Calculated properties

| Crystal | Symmetry | System | Method | Remark | E_surf [J/m²] |
|---|---|---|---|---|---|
| Y6P5As (010) | C2/m | t_film = 17.9 Å | HSE06 | doubtful: it includes the strain energy of another functional's geometry | 1.62 |